First-principles data

According to MACE-MPA-0 (machine-learned potential), Mg$_{5}$S$_{4}$Te in I$\bar{4}$m2 (-2% isotropic strain within the (001) plane) has a volume per atom of 25.0 Å³/atom. At the OFR2 level, AgCu2Sn in I-4m2 (remark: doubtful: it includes the strain energy of another functional's geometry) shows a ΔE$_{f}$ of 0.11 eV per atom. At the PBEsol level, MgV$_{2}$Te$_{4}$ in C2/m shows a maximum atom-resolved spin moment of 1.986 Bohr magnetons. According to r2SCAN, Na$_{2}$CaGeCl$_{6}$ in R3 ((0001) biaxial strain, ε$_{∥}$ = -2.25%, ε$_{⊥}$ = 0) has a lowest zone-centre optic mode frequency (negative when imaginary) of 79.72 cm^-1, an average ε$_{∞}$ of 3.179, a mean long-wavelength refractive index of 1.783 and an extraordinary minus ordinary refractive index of 0.011. At the HSE06 level, V$_{3}$W in Fm$\bar{3}$m shows a theoretical VBM–CBM gap of 0.00 eV. At the optB86b-vdW level, HfNiCuIn in F$\bar{4}$3m (-3% isotropic strain within the (001) plane) shows a volume per atom of 15.3 Å³/atom. According to WC, Sr2CN2F2 in P-3m1 has a lowest zone-centre optic mode frequency (negative when imaginary) of 71.25 cm^-1. According to LDA, Pt$_{3}$Ag$_{2}$Cu in P$\bar{3}$m1 (+2% [11$\bar{2}$0] uniaxial strain) has an electronic DOS in a window of about ±0.2 eV centered on the Fermi energy of 0.444 states/eV per atom.